DFT results

sodium hexachloromolybdate(III) (P-31c, #163) by r²SCAN+rVV10 -> volumetric mass density 2.59 g/cm3, energy relative to competing phases 6 meV/atom, energy of cohesion 3.52 eV atom⁻¹, total DOS at the Fermi energy 0.00 per eV per atom
Ba1 Br3 Cs1 (Pnma, #62) by r2SCAN -> atomic volume 42 Å³ per atom
Cl3 O2 Re1 (P-1, #2) by r²SCAN+rVV10 -> magnetization M 0.0 μB/atom
TiTaTc (P4mm) by r2SCAN -> heat of formation -0.4 eV atom⁻¹